| crystal | symmetry | functional | elastic stiffness coefficient c$_{44}$ [GPa] | Hill-averaged Poisson ratio | longitudinal sound speed in the polycrystalline material [km/s] | transverse elastic wave velocity in the polycrystal [km/s] | θ$_{D}$^el [K] |
|---|---|---|---|---|---|---|---|
| tetragonal Al$_{2}$TeSe$_{4}$ | I4/m | PET-MAD-S 1.6 (machine-learned potential) | 19.66 | 0.152 | 3.391 | 2.171 | 236.9 |